With r2SCAN meta-GGA, we obtain for NiIn5 (I4/mcm) a lattice parameter a of 7.005 Å and a unit-cell parameter c of 10.85 Å. With HSE06 hybrid DFT, we obtain for Cd2 Pb2 S1 Sn4 Te7 (Cm, monoclinic) (remark: doubtful: it includes the strain energy of another functional's geometry) a mixing enthalpy with respect to Imma PbCdSn2Te4 and Imma PbCdSn2S4 of 9.230 meV per atom. With HISS, we obtain for the (010) surface of In4GaP4As (Imm2) (6.2 Å film) a calculated E_g^dir of 1.552 eV. With r2SCAN meta-GGA, we obtain for Al2 Cr1 Ru3 (Cmmm, orthorhombic) a net magnetization of 0.18 μB per atom.